DFT results

Ti5Mo4Ni in P4/mmm
functional: MACE-MPA-0 (machine-learned potential)
lowest optical phonon frequency at Γ (imaginary shown as negative): 30.97 cm-1

SrPbSSe in R3m
functional: DFT (PBEsol)
lowest optical phonon frequency at Γ (imaginary shown as negative): 58.49 cm-1
mean high-frequency relative permittivity: 8.030
isotropically averaged refractive index n(λ → ∞): 2.834

Ti2MnPt2CoAl2 in P-4m2
functional: PET-OMat-S (machine-learned potential)
lowest optical phonon frequency at Γ (imaginary shown as negative): 100.7 cm-1

ScPtAuAl in F-43m
functional: MACE-MPA-0 (machine-learned potential)
lowest optical phonon frequency at Γ (imaginary shown as negative): 56.10 cm-1

TiSi3NbC5 in P3m1
functional: MACE-MPA-0 (machine-learned potential)
lowest optical phonon frequency at Γ (imaginary shown as negative): 67.36 cm-1

Ba2Pt2Au2BiAsP2 in P4mm
functional: MACE-MPA-0 (machine-learned potential)
lowest optical phonon frequency at Γ (imaginary shown as negative): 26.91 cm-1

carbon dioxide in Pnma, at 3 GPa
functional: r2SCAN+D3(BJ)
lowest optical phonon frequency at Γ (imaginary shown as negative): 61.82 cm-1

HfAuB4 in P6/mmm
functional: DFT (PBEsol)
lowest optical phonon frequency at Γ (imaginary shown as negative): -94.21 cm-1

BaZrGeO5 in C2/c
functional: MACE-MPA-0 (machine-learned potential)
lowest optical phonon frequency at Γ (imaginary shown as negative): 51.46 cm-1

SnHfBr6 in C2/m
functional: vdW-DF
lowest optical phonon frequency at Γ (imaginary shown as negative): 17.80 cm-1

UWN4 in P4/mmm, +1.5% biaxial strain in the (001) plane
functional: r2SCAN meta-GGA
lowest optical phonon frequency at Γ (imaginary shown as negative): -485.6 cm-1

Ru3CuPtNi7 in Pmmm
functional: DFT (PBEsol)
lowest optical phonon frequency at Γ (imaginary shown as negative): 89.78 cm-1

C8H6Se2 in P21/c
functional: rVV10
lowest optical phonon frequency at Γ (imaginary shown as negative): 31.86 cm-1

C7H8Se in P21
functional: rVV10
lowest optical phonon frequency at Γ (imaginary shown as negative): 30.18 cm-1

Au6InSb in I4/mmm
functional: WC
lowest optical phonon frequency at Γ (imaginary shown as negative): 29.47 cm-1

monoclinic tetrathiafulvalene (C6H4S4), at 4 GPa
functional: r2SCAN+D3(BJ)
lowest optical phonon frequency at Γ (imaginary shown as negative): 59.03 cm-1

PdTe in Fm-3m, +1.5% biaxial strain in the (001) plane
functional: DFT (PBEsol)
lowest optical phonon frequency at Γ (imaginary shown as negative): 126.3 cm-1

HfAu4Ag in C2/m
functional: r2SCAN meta-GGA
remark: doubtful: it relaxed to a cell whose proportions differ from the given one's by over 8%
lowest optical phonon frequency at Γ (imaginary shown as negative): 64.75 cm-1

Cd5Se4Te in R3m
functional: Stillinger-Weber (force field)
lowest optical phonon frequency at Γ (imaginary shown as negative): 36.93 cm-1

Ga6Te2Se3S in P3m1
functional: rev-vdW-DF2
lowest optical phonon frequency at Γ (imaginary shown as negative): 13.42 cm-1

Zr3Ti3Ga2 in P-6m2
functional: MACE-MPA-0 (machine-learned potential)
lowest optical phonon frequency at Γ (imaginary shown as negative): 80.73 cm-1

Zr2HgAl in P4/mmm
functional: DFT (PBEsol)
lowest optical phonon frequency at Γ (imaginary shown as negative): 85.89 cm-1

SrCrS2 in P4/nmm
functional: PET-OMat-S (machine-learned potential)
lowest optical phonon frequency at Γ (imaginary shown as negative): 54.50 cm-1

ScBiO4 in Cmmm
functional: DFT (PBEsol)
lowest optical phonon frequency at Γ (imaginary shown as negative): 92.77 cm-1
optical reflectivity at a wavelength of 589 nm: 21.32 %
RI at 589 nm: 2.627
k at 589 nm: 0.447
RI at 193 nm: 2.183

Ta6W5Ru in Immm
functional: DFT (PBEsol)
lowest optical phonon frequency at Γ (imaginary shown as negative): 116.1 cm-1

Pd3Se4 in Fd-3m
functional: DFT (PBEsol)
lowest optical phonon frequency at Γ (imaginary shown as negative): 80.74 cm-1

BaAgCuSe2 in Cmme
functional: HSE12+SOC
lowest optical phonon frequency at Γ (imaginary shown as negative): 29.10 cm-1

Cu2HfTe3 in Imm2
functional: PET-OMat-S (machine-learned potential)
lowest optical phonon frequency at Γ (imaginary shown as negative): 27.36 cm-1

Au2CoSn in F-43m
functional: r2SCAN meta-GGA
remark: doubtful
lowest optical phonon frequency at Γ (imaginary shown as negative): 88.71 cm-1

BaAg2P2 in I4/mmm
functional: PET-OMat-S (machine-learned potential)
lowest optical phonon frequency at Γ (imaginary shown as negative): 13.17 cm-1

Ag9Al5Cd in R3
functional: PET-OMAD-S (machine-learned potential)
lowest optical phonon frequency at Γ (imaginary shown as negative): -33.94 cm-1

C3H20Cl2N2O5Pt in P-1, at 1.5 GPa
functional: rVV10
lowest optical phonon frequency at Γ (imaginary shown as negative): -130.6 cm-1